Calculated properties

| compound | space group | system | method | remark | result |
|---|---|---|---|---|---|
| Ag5Al3 | P-4m2 | - | WC | - | density of states within about 0.4 eV of the Fermi energy 0.274 states/eV per atom |
| AlNiRu2TiSi | #107 | - | BEEF-vdW | - | density of states within about 0.4 eV of the Fermi energy 0.478 states/eV per atom |
| Rh3Mn2Mg(110) slab | #123 | 8.5 Å slab | PBEsol | - | workfunction 4.5 eV |
| AgMoFr2Br6 | #225 | Cs substitutional on Fr, 1 out of 8 | PBEsol | - | total magnetic moment per cell 12 Bohr magnetons; maximum local spin moment 2.400 Bohr magnetons |
| FrCoF3 | P63/mmc | Fe substituting for Co, 1 in 6 | r²SCAN+rVV10 | doubtful: the run may have ended in a false, metastable or unconverged electronic or spin state | maximum local spin moment 3.763 Bohr magnetons |
| PtPu2(010) slab | #62 | 8.2 Å slab | LDA | - | workfunction 3.1 eV |
| hR24-tungsten triboride | #166 | C substitutional on B, 1 out of 24 | PET-MAD-S 1.6 (machine-learned potential) | - | substitutional energy 1.5 eV |
| BiAsSe3 | #160 | Si substitutional on As, 1 out of 7 | HSE06 | - | total magnetic moment per cell 1 Bohr magnetons; maximum local spin moment 0.258 Bohr magnetons |